DFT results

Formula & Symmetry & Case & Theory & Result \\
\hline
TiTa$_5$C$_2$N(010) slab & No. 8 & - & r2SCAN & surface energy 3.17 J/m² \\
CuBe2InTe4 & I-4 & interstitial H & the study of a defect (r2SCAN+rVV10, against HSE06's band edges) & defect's formation energy in mid-gap, under the growth that favours it 2.01 eV \\